Computed values

At the MACE-MPA-0 (machine-learned potential) level, TiPt$_{2}$Cu(100) surface (I4/mmm) (7.8 Å film) shows a surface energy of 2.03 J/m².
According to HSE, the (010) surface of FeNi5 (Cmmm) (15.6 Å film) (remark: doubtful) has a spin polarisation near the Fermi level of -31.99 %.